| formula | system | method | remark | result |
|---|---|---|---|---|
| clean Si(001)-(2×1) surface | band of the twist of GeH2 bonded to Ge and Si (one mode per cell) at the reacting site after the step Ge2H6(g) → Ge2H5* + H* (at neighbouring atoms of two dimers in one row (bare Si and bare Si)), lateral cell size 2.4 nm² | rev-vdW-DF2 | not checked against measurements; the product may have lower forms | I_IR per cell (E ⊥ surface) 0.1 km/mol |
| amorphous SiO2 with 4.1 OH/nm² | band of the C-C stretch of CH3 bonded to C (mixed with the N-C stretch of CH3 bonded to N; one mode per cell) at the reacting site before the step O-H* + O-Hf(NEtMe)3* → (O)2Hf(NEtMe)2* + HNEtMe (earlier: Hf(NEtMe)4 binds at O-H and loses NEtMe as HNEtMe), lateral cell size 1.5 nm² | rev-vdW-DF2 | not checked against measurements; one small patch, and a learned potential made the glass | I_IR per cell (E ⊥ surface) 3.4 km/mol |
| amorphous HfO2 with a surface F coverage of 6.7 nm⁻² | band of the antisymmetric Hf-F stretch of F bonded to two Hf (mixed with the skeletal bend at Hf bonded to five F and O; one mode per cell), lateral cell size 1.2 nm² | DFT-PBEsol | not checked against measurements; one small patch, and a learned potential made the glass; rough, from few k-points | I_IR per cell (in-plane, x + y) 8.0 km/mol |
| β-phase Si3N4 (0001) surface with areal densities of 6.0 NH2/nm² and 6.0 NH/nm² | band of the C-H stretch of CH3 bonded to N (the highest in wavenumber of 4 such; one mode per cell) at the reacting site after the step N-H* + Hf(NEtMe)4 → N-Hf(NEtMe)3* + HNEtMe, lateral cell size 1.5 nm² | DFT-PBEsol | not checked against measurements; the product may have lower forms | I_IR per cell (E ⊥ surface) 1.1 km/mol |